Simulation summary

InP (111)A (clean, 2x2 reconstruction), neutral Al atom on In's site, 1.80 nm² simulation cell / rev-vdW-DF2//r2SCAN+rVV10 (remark: r2SCAN+rVV10 missed its lab check) / surface segregation energy from the fifth atomic layer (negative if favorable) 0.39 eV / energy of segregation to atomic layer 3 from atomic layer 5 (negative values favor segregation) -0.01 eV